Simulation summary

PET-MAD-S 1.6 (machine-learned potential) gives AuAsTe (P2$_{1}$/c, #14) a min. optical phonon freq. at Γ (imag. as negative) of 16.66 cm-1.